[HSE06 hybrid DFT] m-HfO2, Mn_Hf defect, N↑ − N↓ equivalent to 4 μB at q = -1 and 5 μB at q = -2 (remark: such values missed their lab check): structural relaxation energy of the q = -1 state from the atomic positions of the q = -2 state = 1.39 eV, Huang-Rhys parameter for charge state -1, from the relaxed geometry of charge state -2 = 31, effective phonon energy at charge -1, -1/-2 configuration coordinate = 40 meV, structural relaxation energy of the q = -2 state from the atomic positions of the q = -1 state = 1.60 eV, Huang-Rhys parameter for charge state -2, from the relaxed geometry of charge state -1 = 42, effective phonon energy at charge -2, -1/-2 configuration coordinate = 34 meV
[HSE06 on r²SCAN geometries] amorphous multicomponent oxide with In, Ga and Zn cations in a mole ratio of 10:1:1, O atom (bonded to 2 In and 1 Zn; 2.75 Å from the defect) at interstitial H (charge -1; as H on metal; nearest metals In at 1.8 Å, In at 2.1 Å, In at 2.9 Å, In at 2.9 Å and In at 3.2 Å) (remark: such values missed their lab check; a learned potential made the glass; usually not the lowest form at this charge): C_Q (e²qQ/h) of ¹⁷O = 4.85 MHz
[r2SCAN meta-GGA] SiC in F-43m, Tl on Si's site at the coherent twin boundary on (111), a rotation twin, charge -1: Bader charge on Tl at the site closest to the fault plane = 0.79 e, d_min(Tl–X) at the site nearest the fault plane, X = any neighboring atom = 2.166 angstrom, thallium Bader net charge away from the fault (bulk-like site) = 0.79 e, nearest-neighbor distance of Tl far from the fault = 2.164 angstrom
[r²SCAN ΔSCF] 2H-WS2, (C_S–H_i) defect complex, 2H polytype, at the measured lattice, charge -1, atom: S with 3 W at 2.40 Å and 1 C at 2.77 Å, 2.8 Å from the defect (remark: such values missed their lab check, which had only other elements): S 2p binding energy shift with respect to the pristine bulk = -0.57 eV, initial-state S 2p binding-energy shift with respect to the pristine crystal = -0.58 eV, final-state relaxation contribution to the S 2p BE shift from the perfect-lattice value = 0.01 eV
[RPBE//r²SCAN+rVV10] initially clean Ru(0001) after adsorption of 1.3 Cl atoms per nm², reaction HCl(g) → Cl(surface) + 1/2 H2(g), surface unit cell of 0.76 nm² (remark: r2SCAN+rVV10 missed its lab check): average reaction energy from zero to this coverage = -1.13 eV
[r2SCAN meta-GGA] H_i in a-Ga-Zn-O (Ga:Zn = 1:2), defect charge -1, H bridging two Zn at 1.61 and 1.68 Å, H to nearest O 2.59 Å (remark: a learned potential made the glass; this method's wavenumbers just missed their lab check): ω_max of H (harmonic) = 1660 1/cm, H Bader charge = -0.40 e
[r2SCAN meta-GGA] F-doped amorphous In-Zn-O (one F_O, In:Zn = 1:3), O site, host d(O–Zn) = 1.93, 1.96, 2.19 Å and d(O–In) = 2.17 Å, E_F = E_CBM, μ = ½E(F2) and ½E(O2) (remark: a learned potential made the glass; not checked against measurements; one site in one model): E_form, charge state +1 = -1.42 eV
[transition-state theory on optB88-vdW//r²SCAN+rVV10] wurtzite CoO(0001) with 5.7 bridging OH per nm² (a model of cobalt's native oxide), tetraisopropoxohafnium adsorbed, 1.40 nm² cell (remark: not checked against measurements; includes a rearrangement of the surface; this method nearly closes the oxide's gap): Arrhenius activation energy E_a,des for desorption of the intact molecule, T = 250 °C = 2.84 eV, log10 of the rate constant for non-dissociative desorption in s⁻¹ at 150 °C = -11.6, log10 of the rate constant for non-dissociative desorption in s⁻¹ at 250 °C = -5.1, log10 of the rate constant for non-dissociative desorption in s⁻¹ at 350 °C = -0.7, log10 of the rate constant for non-dissociative desorption in s⁻¹ at 450 °C = 2.4
[r²SCAN+rVV10] F-terminated β-Ga2O3(010) (11.6 F/nm²), ligand transfer F* + SiCl4 → Cl* + SiFCl3, which hands Cl to a top Ga atom (originally bonded to 3 F and 2 O; already with 2 Cl in place of as many F), surface unit cell of 1.37 nm² (remark: other bonds change too; the surface is metastable, as it has a lower form): reaction ZPE change, ΔZPE_rxn (separated products minus separated reactants) = 0.02 eV
[r²SCAN on r²SCAN+rVV10 geometries] amorphous carbon-doped silicon oxide (SiCOH) with a methyl/Si molar ratio of two thirds (represented by Si27C18O45H54), reaction Si-CH3 + H2O → Si-OH + CH4 of one molecule with one Si-CH3 bond, one bond selected for low E_TS, r = 1.83 Å, θ(Si–C–X) = 110°/111°/113°, nearest neighbors of attacked Si: 3 O and 1 C, of leaving C: 3 H and 1 Si (remark: the same calculation in r2SCAN+rVV10 missed its lab check on reaction energies; the glass is a bond-switching model): final-state energy relative to the free reactant molecule and pristine glass (by-product in the gas phase, negative if exoergic) = -1.40 eV
[DFT (PBEsol)] NiAl in Pm-3m, Si_Ni defect (remark: not checked against measurements): formation energy relative to the most stable Si site in the extreme Ni-rich limit, where a native defect has zero formation energy = 2.84 eV, formation energy relative to the most stable Si site in the extreme Al-rich limit, where a native defect has zero formation energy = 0.85 eV, relative formation energy of Si (most stable site = 0) at chemical potentials midway between the two limits = 1.85 eV
[ωB97M-V//ωB97X-D3(BJ)] gas-phase dissociative electron attachment e⁻ + SiMe2(NHSiMe3) → SiMe2⁻ + NHSiMe3 (remark: not checked against measurements): thermochemical reaction threshold ΔE(0 K) = 3.27 eV